First-principles data

Compound, Symmetry, System, Method, Remark, Result
MgZn2Te3, Cc, "Te on Zn's site, site 4a at 0.0 0.25 0.5", DFT-HSE06, -, (2+/+) defect level above the top of the valence band 0.21 eV; (2+/+) defect level below the bottom of the conduction band 2.37 eV; (+/0) defect level above the top of the valence band 0.59 eV; (+/0) defect level below the bottom of the conduction band 2.00 eV; (0/-) defect level above the top of the valence band 1.57 eV; (0/-) defect level below the bottom of the conduction band 1.01 eV
galena (lead sulfide), -, point defect F_S, DD-RSH-CAM, further charges may be stable, (+/0) defect level above the top of the valence band 0.57 eV; (+/0) defect level below the bottom of the conduction band 0.00 eV
Lu4Zr3O12, P1, interstitial Zr, DFT-HSE06, -, (+/0) defect level above the top of the valence band 4.69 eV; (+/0) defect level below the bottom of the conduction band 1.26 eV; (0/-) defect level above the top of the valence band 4.95 eV; (0/-) defect level below the bottom of the conduction band 1.01 eV
Lu5GaS9, P-1, "point defect F_S, Wyckoff position 2i (0.09, 0.98, 0.81)", r2SCAN with HSE06 band edges, -, (+/0) defect level above the top of the valence band 2.71 eV; (+/0) defect level below the bottom of the conduction band 0.05 eV
tetragonal double perovskite Sr2GaSbO6, -, point defect V_Sb, r2SCAN with HSE06 band edges, -, (4-/5-) defect level above the top of the valence band 2.35 eV; (4-/5-) defect level below the bottom of the conduction band 0.89 eV
hexagonal zinc selenide, -, point defect F_Se, DFT-HSE06, -, (+/-) defect level above the top of the valence band 2.06 eV; (+/-) defect level below the bottom of the conduction band 0.39 eV
skutterudite Rh2Ge3Se3, -, "point defect V_Rh, Wyckoff site 18f, x = 0.0, y = 0.5, z = 0.25", r2SCAN with HSE06 band edges, -, (0/-) defect level above the top of the valence band 0.01 eV; (0/-) defect level below the bottom of the conduction band 0.96 eV; (-/2-) defect level above the top of the valence band 0.47 eV; (-/2-) defect level below the bottom of the conduction band 0.50 eV; (2-/3-) defect level above the top of the valence band 0.58 eV; (2-/3-) defect level below the bottom of the conduction band 0.39 eV
BaSnS3, Pnma, point defect Sn_i, r2SCAN+rVV10 with HSE06 band edges, further charges may be stable, (4+/2+) defect level above the top of the valence band 0.41 eV; (4+/2+) defect level below the bottom of the conduction band 1.27 eV; (2+/0) defect level above the top of the valence band 1.05 eV; (2+/0) defect level below the bottom of the conduction band 0.63 eV
Sn3GeO8, Immm, "point defect Cl_O, 4h site at (0, 0.2, 0.5)", r2SCAN with HSE06 band edges, -, (+/0) defect level above the top of the valence band 2.85 eV; (+/0) defect level below the bottom of the conduction band 0.02 eV
Sr4Zr3TiO12, P-1, point defect V_Ti, r2SCAN with HSE06 band edges, -, (4+/3+) defect level above the top of the valence band 0.22 eV; (4+/3+) defect level below the bottom of the conduction band 4.02 eV; (0/4-) defect level above the top of the valence band 1.57 eV; (0/4-) defect level below the bottom of the conduction band 2.66 eV
titanium dioxide-II, Pbcn, point defect F_O, DFT-HSE06, further charges may be stable, (+/0) defect level above the top of the valence band 3.65 eV; (+/0) defect level below the bottom of the conduction band 0.55 eV
sinoite (disilicon dinitride oxide), -, (H_i–H_i) defect complex, DFT-r2SCAN, -, (2+/0) defect level above the top of the valence band 1.02 eV
monoclinic hafnium oxide, -, (Lu_Hf–N_O) defect complex, PBE0, the host may rearrange around Lu_Hf–N_O(+5); Lu_Hf–N_O(+5) may not be converged; the host may rearrange around Lu_Hf–N_O(+4), (5+/4+) defect level above the top of the valence band 0.76 eV
ScSbSe3, R3m, point defect H_i, r2SCAN+rVV10 with HSE06 band edges, further charges may be stable, (+/-) defect level above the top of the valence band 0.73 eV; (+/-) defect level below the bottom of the conduction band 0.51 eV
CsLiHgTe2, I-4m2, Fe on Li's site, DFT-HSE06, further charges may be stable, (2+/+) defect level above the top of the valence band 0.01 eV; (2+/+) defect level below the bottom of the conduction band 1.49 eV
beta-NaFeO2-type lithium indium diselenide, -, point defect V_In, r2SCAN+rVV10 with HSE06 band edges, further charges may be stable, (2-/3-) defect level above the top of the valence band 2.33 eV; (2-/3-) defect level below the bottom of the conduction band 0.32 eV
Ca3Si8P14, P2_1/c, "point defect Se_P, Wyckoff position 4e at (0.41, 0.1, 0.29)", DFT-HSE06, further charges may be stable, (+/-) defect level above the top of the valence band 1.13 eV; (+/-) defect level below the bottom of the conduction band 0.39 eV
C2H10N2O6P2Zn2, P2_1/c, point defect V_P, DFT-HSE06, -, (2+/+) defect level above the top of the valence band 0.92 eV; (2+/+) defect level below the bottom of the conduction band 6.17 eV; (+/0) defect level above the top of the valence band 0.94 eV; (+/0) defect level below the bottom of the conduction band 6.15 eV; (0/-) defect level above the top of the valence band 2.99 eV; (0/-) defect level below the bottom of the conduction band 4.11 eV
Ba5SnTe6, C2/m, "Ba vacancy, site 2a at 0 0 0", DFT-HSE06, -, (4+/2+) defect level above the top of the valence band 0.48 eV; (4+/2+) defect level below the bottom of the conduction band 1.81 eV; (2+/2-) defect level above the top of the valence band 0.56 eV; (2+/2-) defect level below the bottom of the conduction band 1.73 eV
PtP2S6, C2, "S vacancy, site 4c at 0.24 0.84 0.24", r2SCAN+rVV10 with HSE06 band edges, further charges may be stable, (0/-) defect level above the top of the valence band 1.20 eV; (0/-) defect level below the bottom of the conduction band 0.71 eV
Ho2Si4CN6, P2_1/c, "point defect N_Si, Wyckoff position 4e at (0.5, 0.52, 0.25)", DFT-HSE06, further charges may be stable; 4f levels left out, (+/0) defect level above the top of the valence band 2.31 eV; (+/0) defect level below the bottom of the conduction band 2.11 eV; (0/-) defect level above the top of the valence band 2.44 eV; (0/-) defect level below the bottom of the conduction band 1.98 eV
SrCuScS3, Cmcm, point defect V_Cu, DD-RSH-CAM, further charges may be stable, (+/-) defect level above the top of the valence band 0.30 eV; (+/-) defect level below the bottom of the conduction band 2.09 eV
hexagonal La2O3, P-3m1, Si on La's site next to interstitial O, DFT-r2SCAN, -, (3+/2+) defect level above the top of the valence band -0.11 eV; (2+/+) defect level above the top of the valence band 0.40 eV; (+/-) defect level above the top of the valence band 0.85 eV
BaMgO2, Cmcm, point defect V_Ba, DFT-HSE06, further charges may be stable, (0/2-) defect level above the top of the valence band 0.72 eV; (0/2-) defect level below the bottom of the conduction band 3.97 eV